Calculated properties

Ge2Sn3 (R3m); AM05 (remark: doubtful: it includes the strain energy of another functional's geometry); formation energy 0.0 eV per atom